Calculated properties

crystal  symmetry  case  functional  remark  result
wurtzite AlN  P63mc  Ru on Al's site, net spin 0 μB at charge +1 and 1 μB at charge 0  HSE06  from an extrapolated curve; such barriers missed their lab check, and real ones can be far lower  ΔEb for electron capture, q = +1 (classical, from potential energy curves along the configuration coordinate) 1.40 eV
CO adsorbed on bare Ti(0001)  -  coverage 0.84 per nm², intact  rev-vdW-DF2  the program warned about an electronic state  shortest adsorbate–surface C–Ti distance 1.96 Å
an isolated pair of neutral Mg and Zn atoms  -  lowest electronic state found, head-on collision, by centre-of-mass energy  scalar-relativistic r2SCAN  not checked against measurements  classical turning point at 1000 eV 0.4457 Å; classical turning point at 3000 eV 0.2945 Å
amorphous InGaZnO4 (cooled at 270 K/ps)  -  In atom (bonded to 5 O at 2.05 to 2.32 Å), defect-free, quenched sample 6  r2SCAN with semicore states  such values missed their lab check, which had only other elements; a learned potential made the glass  ¹¹⁵In quadrupolar coupling constant C_Q -279 MHz
gas-phase dissociative electron attachment e⁻ + Ga(EtCp)Me2 → GaMe2⁻ + EtCp  -  -  ωB97M-V//ωB97X-D3(BJ)  not checked against measurements  thermochemical onset at 0 K 1.91 eV
the reaction Hf(NH)I* → Hf(NH)* + I* on Hf/N-terminated HfN(100)  -  -  optB88-vdW//rev-vdW-DF2  this method puts whole depositions too far uphill; the program warned about an electronic state  ΔEr (each adsorbed species calculated separately) 0.71 eV
gas-phase reaction [BH2Et]2 → 2 BH2Et  -  -  a collision-limit estimate on r2SCAN-D4//PBE0-D3(BJ)  not checked against measurements  log10(k∞,max/s⁻¹) at 200 °C 3.9; log10(k∞,max/s⁻¹) at 300 °C 6.8; log10(k∞,max/s⁻¹) at 400 °C 8.8
free-standing (111) slab of polar orthorhombic (Pca21) ZrO2 with 5 cation layers  -  polar axis c, with 6 H2O taken up on each face per 46 Å² cell  r2SCAN+rVV10  not checked against measurements  cation interlayer distance d_1,2, counted from the positive polar face 2.991 Å; cation interlayer distance d_2,3, counted from the positive polar face 2.988 Å; cation interlayer distance d_3,4, counted from the positive polar face 2.985 Å; cation interlayer distance d_4,5, counted from the positive polar face 2.975 Å
CF3 adsorbed on the clean Rh(111) surface  -  coverage 1.01 per nm², intact  r2SCAN+rVV10  -  shortest adsorbate–surface C–Rh distance 2.01 Å; largest change in C–F bond distance upon adsorption 0.044 Å
gas-phase protolysis Pt(MeCp)(CH3)3 + HN(CH3)2 → Pt(N(CH3)2)(MeCp)(CH3)2 + CH4  -  -  r2SCAN-D4//ωB97X-D3(BJ)  the same calculation in ωB97M-V missed its lab check on transition metals' reaction enthalpies  ΔrH(298 K) 11.1 kJ/mol
amorphous layers of HfO2 and SiO2 between TiN(001) contacts with 1.7 × 10¹⁴ cm⁻² of additional oxygen  -  Ti atom (bonded to 5 N at 1.98 to 2.12 Å; in the electrode's outer plane against the amorphous SiO2) in a stack  LAK ΔSCF on r2SCAN geometries  atoms' shifts narrowly missed their lab check; one small model of the interface  Fermi-level-referenced Ti 2p3/2 binding energy (calibrated with one measured line) 455.22 eV; Ti 2p chemical shift from the mean binding energy in the electrode interior 0.22 eV
a-SiO2 with a surface OH coverage of 4.1 per nm²  -  inhibitor layer of 1-hexene (bound by BuCHCH2 + H* → C6H13*), 1.45 nm² cell  rev-vdW-DF2//r2SCAN+rVV10  r2SCAN+rVV10 missed its lab check on layers' densities and losses; one patch of a glass that a learned potential made; the slab has a lower form; this layer may not form  saturation packing density, limited by available sites or by a loss of over 0.6 eV in energy gain relative to the first molecule 3.4 molecules per nm²
monoclinic As2Se3  P21/c  interstitial F  HSE06  a lower state may be missing; this method missed its lab check  q_min (lowest stable charge state) -1 e
adsorbate-free W (110) facet  -  C atom (in C6H17N3Si; bonded to 3 H and N; C-N 1.47 Å; one of 4 alike) of reacted SiH(NMe2)3 (split into C6H18N3Si (on W) and H (on W)), coverage 0.88 per nm²  RPBE ΔSCF on r2SCAN+rVV10 geometries  its lab check passed, but had no case like this; other products may be lower  C 1s XPS peak position on a Fermi-referenced binding-energy scale calibrated with one measured line 285.60 eV
dissociation of Al(iPr-AMD)(C2H5)2* into Al(C2H5)2* and iPr-AMD* on the Al/Ni-terminated NiAl(110) surface  -  iPr-amd: N,N'-diisopropylacetamidinate  harmonic transition-state theory on optB88-vdW//rev-vdW-DF2  the same calculation in rev-vdW-DF2 missed its lab check on barriers; a much lower path may exist; DFT didn't follow the whole path  log10(kf/s⁻¹) at 200 °C -2.8; log10(kf/s⁻¹) at 300 °C -0.6; log10(kf/s⁻¹) at 400 °C 1.0; log10 kb (s⁻¹ per site, unit coverages) at 300 °C -1.6; log10 of the fraction of gas-phase collisions with the surface that lead to reaction at 300 °C -9.7
m-ZrO2(-111) fluorinated to 18.0 F per nm²  -  reaction ZrCl* + F* + HCl(g) → ZrCl2* + HF(g) at a top Zr atom (originally bonded to already come out onto the surface, 6.4 Å from its site, and has 6 F), in a rebuilt form of the surface, 1.33 nm² cell  RPBE//r2SCAN+rVV10  not checked against measurements; the surface has many rebuilt forms, and lower ones may exist; the surface is metastable, as it has a lower form  reaction energy of the ligand's uptake 0.33 eV